Simulation summary

BiSbSeTe2, free-standing 2D crystal | LDA (remark: doubtful) | VBM depth below vacuum 5.44 eV
IrCoNi2Al4 (space group I4mm), (100) surface plane, 8.0 Å thick layer | GGA-PBEsol | DOS near E_F (about ±0.2 eV) 0.533 states/eV per atom
LaAlTa2O8 (space group Cm), neutral oxygen vacancy defect (Vac_O) (site 4 of 8), 48-atom simulation cell | r²SCAN (remark: doubtful) | maximum atom-resolved spin moment 0.489 μB
ordered Sr0.5Ca0.5Ga (space group Amm2) | GGA-PBEsol | DOS near E_F (about ±0.2 eV) 0.548 states/eV per atom | mean Fermi velocity ⟨v_F⟩ 4.737 10⁵ m/s
ScNbO4 (space group C2/c), (010) surface plane, 10.5 Å thick layer | r²SCAN+D3(BJ)-ATM (remark: doubtful: the cells may differ in a second way, such as a distortion that only some of them made, so their differences needn't come from the stated change) | E_surf 1.24 J/m2
TiNb2C2 (space group C2/c), phosphorus on the carbon site (P_C), 1 in every 12 substituted | r²SCAN+SOC (remark: doubtful: it includes the strain energy of another functional's geometry) | energy of substitution 1.19 eV
NbW3Se6Te2 (space group P3m1), neutral tungsten on the tellurium site (W_Te) (site 2 of 2), 36-atom simulation cell | HSE | DOS near E_F (about ±0.4 eV) 0.244 states/eV per atom
Mn2FeB2 (space group P4/mbm), (101) surface plane, 9.0 Å thick layer | r²SCAN (remark: doubtful) | E_surf 3.02 J/m2
NiCu4, (110) thin film, ≈8-Å-thick layer, film plane {210} in the underlying cubic frame, outermost Cu exchanged for Ru | r²SCAN | electron work function 4.06 eV
MoOBr4 (space group I4), chlorine on the oxygen site (Cl_O), 1 in every 5 substituted | PBEsol+DMFT | largest screened d-shell local moment in the paramagnetic phase 0.549 μB | maximum equal-time d-shell moment 1.783 μB
Ir5Rh4 (space group Immm) | r²SCAN+SOC | DOS near E_F (about ±0.2 eV) 0.999 states/eV per atom
ScPdIn2, (001) film, about 11 Å thick (on the ordered crystal's own axes), with Al for the outermost In | r²SCAN | DOS near E_F (about ±0.2 eV) 0.627 states/eV per atom
RuRhCoAl (space group P3m1) | HSE | maximum atom-resolved spin moment 2.342 μB
paramontroseite VO2 (space group Pnma), (100) surface, 13.9 Å film | r²SCAN | magnetic moment 0.33 μB per atom
NbWRuCo5 (space group Pmm2), neutral tungsten vacancy defect (Vac_W), 32-atom simulation cell | GGA-PBEsol | DOS near E_F (about ±0.4 eV) 1.249 states/eV per atom
Ba5V5O14 (space group P-3m1), phosphorus on the vanadium site (P_V) (site 2 of 3), 1 in every 5 substituted | mBEEF (remark: doubtful: it includes the strain energy of another functional's geometry) | energy of substitution 2.36 eV
CaAuBiSe3 (space group P21/m), (001) surface plane, 9.5 Å thick layer | HSEsol | VBM depth below vacuum 5.65 eV
Hf4TiSe10 (space group P-3m1), neutral Se vacancy (site 1 of 5), 45-atom cell, from the pure elements | r²SCAN+D3(BJ) | E_form 4.11 eV
CaSn2Te3, (001) thin film, ≈13-Å-thick layer, film plane {110} in the underlying cubic frame, outermost Te exchanged for Se | HISS | computed band-gap energy 1.25 eV
SrLa4 (space group I4/mmm), (101) surface, 11.0 Å film | GGA-PBEsol (remark: doubtful) | DOS near E_F (about ±0.2 eV) 1.656 states/eV per atom
La3Al3Si (space group Imm2) | LDA | DOS near E_F (about ±0.2 eV) 0.836 states/eV per atom
MgZn4S4Se (space group Imm2), gallium on the magnesium site (Ga_Mg), 1 in every 5 substituted | r²SCAN | total magnetization of the cell 0.986 μB | maximum atom-resolved spin moment 0.264 μB
TiPt3SSe7 (space group Cm), neutral platinum vacancy defect (Vac_Pt) (site 1 of 3), 24-atom simulation cell | rVV10 (remark: doubtful: it relaxed to a cell whose proportions differ from the given one's by over 8%) | DOS near E_F (about ±0.4 eV) 0.333 states/eV per atom
BaPtBi3 (space group Pmn21) | r²SCAN | ΔH_f -0.55 eV/atom
Y8ZnTe4Se3 (space group R-3m) | r²SCAN+SOC | DOS near E_F (about ±0.4 eV) 0.415 states/eV per atom
Ru2IrRhCo (space group C2/c) | GGA-PBEsol | theoretical density 14.29 g/cm^3 | nearest-neighbor distance averaged over all atoms 2.532 Å | a 4.560 Å | unit cell dimension b 13.15 Å | unit cell dimension c 4.560 Å | angle between the a and c axes of the conventional cell 109.0 deg
AuAg4Al (space group Cmmm), (100) surface plane, 7.8 Å thick layer | r²SCAN+SOC | DOS near E_F (about ±0.2 eV) 0.358 states/eV per atom
V2CdCl6 (space group C2/m), niobium on the vanadium site (Nb_V), 1 in every 6 substituted | HSE (remark: not the ground state) | maximum atom-resolved spin moment 2.642 μB
Zr2Ta2WC5 (space group C2/m), (100) surface, 4.6 Å film | r²SCAN | computed band-gap energy 0.00 eV
BaLaSb (space group I4/mmm) | PET-OMat-S (machine-learned potential) | isotropic shear modulus μ (Hill approximation) 15.53 GPa | isotropic Young's modulus in the Voigt–Reuss–Hill (VRH) scheme 39.62 GPa | Hill-averaged Poisson ratio 0.276 | longitudinal wave speed c_L in a polycrystal 2.976 km/s | speed of sound (shear waves, polycrystal) 1.655 km/s | θ_D from elastic constants 162.0 K
YFBr2, neutral yttrium vacancy defect (Vac_Y) in a sheet, 36-atom simulation cell | HSE12s (remark: doubtful: the run may have ended in a false, metastable or unconverged electronic or spin state) | computed largest eigenvalue gap in the neighborhood of the Fermi level 1.974 eV | computed E_gap (HOMO-LUMO) 1.835 eV | maximum atom-resolved spin moment 0.188 μB
SrScSn (space group P4/nmm) | r²SCAN | ΔH_f -0.68 eV/atom